{"formula": "InGaZnO4 (amorphous, bare surface)", "case": "C atom (bonded to 2 H, C and In; one of 2 alike) of intact adsorbed InEt3, adsorbed at a surface density of 0.86 × 10¹⁴ per cm²", "xc": "HSE06 ΔSCF on r2SCAN+rVV10 geometries", "remark": "its lab check passed, but had no case like this; one small patch, and a learned potential made the glass; at best metastable, as a reacted form is lower", "core-level C 1s binding energy (from the vacuum level of the adsorbate-free surface, calibrated to one measured line) [eV]": 289.22}